First-principles data

LaRu2Ge2 in I4/mmm | GGA-PBE | density of states N(E) averaged over approximately EF ± 0.2 eV: 0.479 states/eV per atom | isotropically averaged Drude plasma energy: 3.938 eV | intraband plasma energy for polarisation parallel to the basal plane: 3.100 eV | Drude plasma energy ħω_p along the c axis: 5.225 eV | ρ × λ (directional average): 16.97 10⁻¹⁶ Ω m² | basal-plane ρλ: 26.25 10⁻¹⁶ Ω m²
orthorhombic Al4P2AsSb in Pmm2, biaxially strained by -3% in the (010) plane, cell otherwise fixed | r²SCAN | direction-averaged hole mass mh (harmonic mean): 0.354 mₑ | strain energy per atom: 25.23 meV per atom | average in-plane stress (tensile positive): -6.214 GPa
tetragonal P2OSe2 in P4/nmm | PBE+D3(BJ) (remark: doubtful) | density of states N(E) averaged over approximately EF ± 0.2 eV: 0.072 states/eV per atom
cubic NbC (niobium carbide) in F-43m, uniaxial strain ∥ [111]: +1.5% | GGA-PBE | lattice parameter along the a axis: 4.838 angstrom | calculated density: 6.157 g/cm³ | mean nearest-neighbour distance: 2.092 angstrom | shortest C–neighbor distance in the first coordination shell: 2.092 angstrom | distance from carbon to the furthest atom in its first coordination sphere: 2.104 angstrom | average transverse strain: -0.500 %; vs expt.: unstrained NbC (Fm-3m): density 7.78 g/cm³ (theoretical density)
tetragonal PbTiO3 in P4mm, biaxially strained by +1.6% in the (001) plane, cell otherwise fixed | GW (G₀W₀@PBE) | calculated E_gap: 3.28 eV
hexagonal LaPt3B (lanthanum platinum boride) in P6/mmm, +1.6% equibiaxial strain in (0001) | GGA-PBEsol | cell volume per atom: 16.4 Å³ per atom
orthorhombic Ag2ZnNiF7 (silver zinc nickel fluoride) in Imma | PBE+U | cell volume per atom: 13.4 Å³ per atom
orthorhombic LaInO3 | GGA-PBE | electron effective mass m*: 0.48 mₑ
tetragonal Sr2HfSnO6 (strontium hafnium tin oxide) in I4/m | GGA-PBE | electron effective mass m*: 0.39 mₑ
cubic CaF2 (calcium fluoride) in Fm-3m | PET-MAD-S 1.6+D3(BJ) (machine-learned potential) | bulk modulus: 88 GPa; vs expt.: bulk modulus 86.4 GPa (fluorite, isotropic polycrystal average)
galena (PbS) | r²SCAN | lattice parameter along the a axis: 5.974 angstrom | calculated density: 7.455 g/cm³ | mean nearest-neighbour distance: 2.987 angstrom; vs expt.: a = 5.93 Å (single crystal, 300 K), density 7.5973 g/cm³ (cubic)
tetragonal RbZn4As3 (rubidium zinc arsenide) in P4/mmm | GGA-PBEsol | formation energy from the elements: -0.26 eV atom⁻¹
tetragonal BaCaZr2O6 (barium calcium zirconium oxide) in I-42m, with the lattice vectors of SrCaZr2O6 | MS2 | electron effective mass m*: 1.02 mₑ
orthorhombic Ca-Ga-Pb compound Ca2GaPb in Amm2 | PET-OMAD-S (machine-learned potential) | G_VRH: 23.34 GPa | modulus of elasticity (Hill average): 57.49 GPa | isotropic Poisson ratio (VRH): 0.232 | polycrystalline longitudinal sound velocity: 3.566 km s⁻¹ | transverse sound velocity vt of the polycrystalline aggregate: 2.107 km s⁻¹ | Debye temperature from elastic wave velocities: 228.3 K
trigonal In2GaAlP4 (indium gallium aluminum phosphide) in P3m1 | GGA-PBE | formation energy from the elements: -0.35 eV atom⁻¹
rhombohedral YIn2AlO6 (yttrium indium aluminum oxide) in R3, uniaxial strain ∥ [0001]: +0.8% | AM05 | cell volume per atom: 12.1 Å³ per atom